a mean-field microkinetic model on RPBE//rev-vdW-DF2 (worse than guessing on published processes) gives thermal ALD of CuAl on Al/Cu-terminated η2-CuAl(001) (axes b < c < a) from [Cu(iPr-amd)]2, then Al(CH3)3, then H2 (doses: 10 Pa for 2 s then 100 Pa for 10 s then 100 Pa for 10 s, with 5 s purges, iPr-amd: N,N'-diisopropylacetamidinate) (remark: this model missed its lab check; growth from the precursor alone may be false; the precursor already loosens a ligand as it lands; the model has no sink for the precursor's carbon, so any that stays limits growth; saturation is unsure, as dense layers rebuild the surface; no growth of CuAl, with solid C favoured; that may be false, as this functional puts deposition too far uphill; the co-reactant alone keeps depositing its own metal) a net growth per cycle (GPC) of Al at 300 °C of 0.17 atoms/nm² and a net growth per cycle (GPC) of Cu at 300 °C of 0.056 atoms/nm². a mean-field microkinetic model on rev-vdW-DF2 (worse than guessing on published processes) predicts that thermal ALD of NiAl on Al/Ni-terminated NiAl(110) from NiCl2, then Al(CH3)3 (doses: 10 Pa for 2 s then 100 Pa for 10 s, with 5 s purges) (remark: this model missed its lab check; growth may be false or begin too cold, as the functionals may put it too far downhill; growth from the precursor alone may be false; saturation is unsure, as dense layers rebuild the surface; self-limited growth, off the film's composition, with solid C favoured) has a net growth per cycle (GPC) of Al at 300 °C of 0.00 atoms/nm².